DFT results

| Compound | Symmetry | System | Theory | Remark | ΔE_sub [eV] |
|---|---|---|---|---|---|
| Ba3ZrRu2O9 | P63/mmc | Ag substituting for Ru, 1 in 4 | MS0 | doubtful: it includes the strain energy of another functional's geometry | 3.92 |
| tetragonal In4BiTe2 | I41/amd | substitutional Pb on the Bi site, 1 out of 4 | hybrid DFT (HSE06) | doubtful | 0.07 |
| hexagonal ordered Mg2IrGe0.5Si0.5 | P-6m2 | substitutional Sb on the Ge site, 1 out of 4 | DFT (r2SCAN) | - | 0.54 |
| orthorhombic dialuminium titanium pentaoxide (Al2TiO5) | Cmc21 | substitutional Si on the Al site (site 1 of 2), 1 out of 12 | DFT (r2SCAN) | - | 2.15 |
| 1T-platinum(IV) selenide | P-3m1 | substitutional Bi on the Pt site, 1 out of 9 | r2SCAN+D3(BJ) | - | 1.41 |
| B2 PdAl | Pm-3m | Cd substituting for Al, 1 in 16 | DFT (PBEsol) | - | 0.93 |
| LaRhP | I41md | Y substituting for La, 1 in 10 | DFT (r2SCAN) | - | 0.09 |
| monoclinic chromium difluoride dioxide (CrO2F2) | P21/c | substitutional vanadium on the Cr site, 1 out of 8 | DFT (r2SCAN) | doubtful: it includes the strain energy of another functional's geometry | -0.75 |
| rock-salt hafnium(III) nitride | - | substitutional Lu on the Hf site, 1 out of 27 | optPBE-vdW | doubtful | -0.24 |
| monoclinic hafnium disilicide (HfSi2) | C2/c | substitutional Sb on the Si site (next to 4 Hf and 4 Si), 1 out of 20 | vdW-DF2 | doubtful: it includes the strain energy of another functional's geometry | 1.23 |
| orthorhombic ZrCoSi | Pnma | substitutional Al on the Si site, 1 out of 8 | DFT (r2SCAN) | - | 1.25 |
| cubic tin ditelluride (SnTe2) | Pa-3 | substitutional Se on the Te site, 1 out of 16 | DFT (r2SCAN) | - | -0.35 |
| tetragonal SrIr2In2 | I4/mmm | substitutional Cd on the In site, 1 out of 10 | DFT (r2SCAN) | - | 0.60 |
| orthorhombic YScN2 | Pmm2 | substitutional Sb on the N site (site 6 of 8), 1 out of 16 | MACE-MPA-0+D3(BJ) (machine-learned potential) | - | 7.56 |
| rutile GeO2 | P42/mnm | Be substituting for Ge, 1 in 16 | DFT (PBEsol) | - | 2.69 |
| orthorhombic SrCuO2 | - | substitutional Ru on the Cu site, 1 out of 8 | DFT (r2SCAN) | doubtful: the cells may be in different spin or electronic states, so their differences needn't come from the stated change | 0.59 |